{"formula": "monoclinic ZrO2", "sg": "P21/c", "case": "vacancy of O, charge +1, spin 1/2, on the O site with 3 Zr at a mean 2.09 Å, about C1 symmetry, nucleus: Zr with 6 O at 2.05 to 2.17 Å, 4.15 Å from the atom with the most spin", "xc": "hybrid DFT (HSE06)", "remark": "not checked against measurements", "⁹¹Zr nuclear quadrupole coupling constant (NQCC) [MHz]": -63.3, "EFG asymmetry parameter η": 0.37}